Calculated properties

Task: estimate the r2SCAN result for solute Ga atoms in TaN (P-6m2, no. 187) (rich limits set by the pure elements or spontaneous vacancies, ignoring other compounds) (remark: this method missed its lab check; may not be converged with the cell's size; this route is in doubt).
Answer: Q (V_N mechanism, equilibrium, Ta-rich, from the most stable site) 7.58 eV and N-rich equilibrium activation enthalpy of diffusion via V_N, with its most stable site as the zero of energy 15.54 eV